Computed values

formula & symmetry & theory & result \\
\hline
Al2Ge2O7 & C2/c & r2SCAN+rVV10 for the defects, against the other code's G0W0 band edges & p-type limit of E_F − E_V(G0W0) 2.76 eV; E_CBM(G0W0) − E_F at the n-type doping limit 1.76 eV \\
Ga2 Ge1 Se1 & I-42d & vdW-DF-cx & volume 24 Å3/atom \\